bare Ru(0001), reaction [C2H3O2]* + AlMe3 → Me* + [C2H3O2]AlMe2* (AlMe3 = trimethylaluminium) at a full inhibitor layer of acetic acid (bound by AcOH → C2H3O2* + ½ H2; 7.6 per nm²), less one molecule per cell,, 1.57 nm² cell
functional: optB88-vdW//r²SCAN+rVV10
remark: not checked against measurements
reaction energy (from the separated reactants to the adsorbed products): -1.57 eV

Cl replacing Co at the coincidence heterointerface of CoSi(001) in the B20 structure and the N-terminated (111) face of TiN, Γ = 1/1.15 atoms/nm², 6:15 interface supercell, twisted by 0°, TiN lattice strained 1.5% and -2.4%
functional: GGA-PBEsol
remark: the same calculation in r2SCAN missed its lab check; an idealized interface, with no sites tried inside the TiN; the interface was relaxed in a higher electronic state
Rice-Wang change in the work of separation per solute atom (negative if embrittling) (solute on the CoSi fracture surface): -3.22 eV

the gas-phase dissociative electron attachment e⁻ + NbOBr → NbBr + O⁻
functional: CCSD(T)//ωB97X-D3(BJ)
remark: not checked against measurements; some of this molecule's thresholds have a large triples correction
thermochemical threshold energy at 0 K: 6.29 eV

a-InGaZnO4 model prepared by cooling at 270 K/ps, O atom (bonded to 1 In, 1 Ga and 2 Zn; 2.70 Å from the defect) at an O vacancy holding one H (charge -1; as H on metal; the missing O was bonded to 2 In and 2 Zn; nearest metals Zn at 1.8 Å, In at 2.1 Å, Zn at 2.1 Å, In at 2.4 Å and Ga at 3.3 Å)
functional: LAK on r²SCAN geometries
remark: such values missed their lab check; a learned potential made the glass; it may ionize in a larger cell; metals trap two of the electrons, and in HSE06 such forms are almost never as stable as charge +1
quadrupole coupling C_Q of ¹⁷O: 4.36 MHz